DFT results

formula, symmetry, theory, result
AlZn12Ag6, "R-3, rhombohedral", r2SCAN, plasma frequency 4.45 eV; Fermi-surface rms average of vF 8.05 ×10⁵ m/s; bulk resistivity × electron mean free path 21.7 ×10⁻¹⁶ Ω m²; smallest principal plasma frequency 4.39 eV; maximum plasma frequency 4.57 eV; product of resistivity and electron mean free path along the most favourable axis 21.3 ×10⁻¹⁶ Ω m²
AuPd6Mn5, "Immm, orthorhombic", r2SCAN, plasma frequency 3.19 eV; Fermi-surface rms average of vF 5.69 ×10⁵ m/s; bulk resistivity × electron mean free path 29.5 ×10⁻¹⁶ Ω m²; smallest principal plasma frequency 3.07 eV; maximum plasma frequency 3.26 eV; product of resistivity and electron mean free path along the most favourable axis 26.6 ×10⁻¹⁶ Ω m²
β-cerium disulfide, -, r2SCAN, plasma frequency 0.26 eV; Fermi-surface rms average of vF 1.51 ×10⁵ m/s; smallest principal plasma frequency 0.18 eV; maximum plasma frequency 0.33 eV; product of resistivity and electron mean free path along the most favourable axis 957 ×10⁻¹⁶ Ω m²; transport spin polarization 100 %
FePS, "Pmn21, orthorhombic", r2SCAN, plasma frequency 1.52 eV; Fermi-surface rms average of vF 2.81 ×10⁵ m/s; bulk resistivity × electron mean free path 63.2 ×10⁻¹⁶ Ω m²; smallest principal plasma frequency 0.93 eV; maximum plasma frequency 1.79 eV; product of resistivity and electron mean free path along the most favourable axis 47.3 ×10⁻¹⁶ Ω m²
Ca8PtSn2, C2/m, r2SCAN, plasma frequency 1.86 eV; Fermi-surface rms average of vF 3.62 ×10⁵ m/s; bulk resistivity × electron mean free path 54.7 ×10⁻¹⁶ Ω m²; smallest principal plasma frequency 1.35 eV; maximum plasma frequency 2.12 eV; product of resistivity and electron mean free path along the most favourable axis 40.8 ×10⁻¹⁶ Ω m²
AlAg3Mg4, "P4/mmm, tetragonal", r2SCAN, plasma frequency 7.13 eV; Fermi-surface rms average of vF 11.1 ×10⁵ m/s; bulk resistivity × electron mean free path 11.3 ×10⁻¹⁶ Ω m²; smallest principal plasma frequency 7.00 eV; maximum plasma frequency 7.20 eV; product of resistivity and electron mean free path along the most favourable axis 11.1 ×10⁻¹⁶ Ω m²
Sn3PtRh2Y3, "P-62m, hexagonal", r2SCAN, plasma frequency 3.53 eV; Fermi-surface rms average of vF 4.54 ×10⁵ m/s; bulk resistivity × electron mean free path 19.8 ×10⁻¹⁶ Ω m²; smallest principal plasma frequency 2.67 eV; maximum plasma frequency 4.82 eV; product of resistivity and electron mean free path along the most favourable axis 11.0 ×10⁻¹⁶ Ω m²
AlZn4Ag4, "I4/mmm, tetragonal", r2SCAN, plasma frequency 7.51 eV; Fermi-surface rms average of vF 13.1 ×10⁵ m/s; bulk resistivity × electron mean free path 11.8 ×10⁻¹⁶ Ω m²; smallest principal plasma frequency 7.03 eV; maximum plasma frequency 8.38 eV; product of resistivity and electron mean free path along the most favourable axis 9.76 ×10⁻¹⁶ Ω m²
CuYBC, "P4/nmm, tetragonal", r2SCAN, plasma frequency 4.11 eV; Fermi-surface rms average of vF 5.93 ×10⁵ m/s; bulk resistivity × electron mean free path 18.2 ×10⁻¹⁶ Ω m²; smallest principal plasma frequency 3.11 eV; maximum plasma frequency 4.52 eV; product of resistivity and electron mean free path along the most favourable axis 15.0 ×10⁻¹⁶ Ω m²
NbTiSi2Sb2, "P4mm, tetragonal", r2SCAN, plasma frequency 2.97 eV; Fermi-surface rms average of vF 4.46 ×10⁵ m/s; bulk resistivity × electron mean free path 25.5 ×10⁻¹⁶ Ω m²; smallest principal plasma frequency 1.93 eV; maximum plasma frequency 3.38 eV; product of resistivity and electron mean free path along the most favourable axis 20.2 ×10⁻¹⁶ Ω m²
In2Rh2Ca3, "Pbcm, orthorhombic", r2SCAN, plasma frequency 2.03 eV; Fermi-surface rms average of vF 2.69 ×10⁵ m/s; bulk resistivity × electron mean free path 35.1 ×10⁻¹⁶ Ω m²; smallest principal plasma frequency 1.71 eV; maximum plasma frequency 2.18 eV; product of resistivity and electron mean free path along the most favourable axis 29.6 ×10⁻¹⁶ Ω m²
ZnRu2Nb, "P4/mmm, tetragonal", r2SCAN, plasma frequency 4.87 eV; Fermi-surface rms average of vF 5.11 ×10⁵ m/s; bulk resistivity × electron mean free path 11.5 ×10⁻¹⁶ Ω m²; smallest principal plasma frequency 4.38 eV; maximum plasma frequency 5.74 eV; product of resistivity and electron mean free path along the most favourable axis 9.26 ×10⁻¹⁶ Ω m²
Ni2CoCr, "I-4m2, tetragonal", r2SCAN, plasma frequency 4.61 eV; Fermi-surface rms average of vF 3.09 ×10⁵ m/s; bulk resistivity × electron mean free path 8.07 ×10⁻¹⁶ Ω m²; smallest principal plasma frequency 4.26 eV; maximum plasma frequency 4.77 eV; product of resistivity and electron mean free path along the most favourable axis 7.21 ×10⁻¹⁶ Ω m²
AuRhV3, "I4mm, tetragonal", r2SCAN, plasma frequency 2.83 eV; Fermi-surface rms average of vF 2.31 ×10⁵ m/s; bulk resistivity × electron mean free path 15.7 ×10⁻¹⁶ Ω m²; smallest principal plasma frequency 2.73 eV; maximum plasma frequency 2.87 eV; product of resistivity and electron mean free path along the most favourable axis 15.0 ×10⁻¹⁶ Ω m²
In6CuLa, "P4/mmm, tetragonal", r2SCAN, plasma frequency 4.16 eV; Fermi-surface rms average of vF 7.56 ×10⁵ m/s; bulk resistivity × electron mean free path 23.2 ×10⁻¹⁶ Ω m²; smallest principal plasma frequency 3.37 eV; maximum plasma frequency 4.51 eV; product of resistivity and electron mean free path along the most favourable axis 20.3 ×10⁻¹⁶ Ω m²
Zn2NiMn, "Fm-3m, cubic", r2SCAN, plasma frequency 6.57 eV; Fermi-surface rms average of vF 7.65 ×10⁵ m/s; bulk resistivity × electron mean free path 9.13 ×10⁻¹⁶ Ω m²; transport spin polarization 54 %